Simulation summary

compound, method, remark, energy of Ca in the substitutional position above its ground-state configuration there [eV], "energy of substitutional Ca paired with an Rh-site vacancy, relative to the lowest-energy Ca state there [eV]", "ΔE_int for Ca (interstitial or interstitialcy, relative to the most stable Ca state there) [eV]"
Ca diffusion along the Σ5(310)[001] STGB in fcc Rh, PBEsol, the same calculation in r2SCAN missed its lab check, 0.00, 0.68, 0.94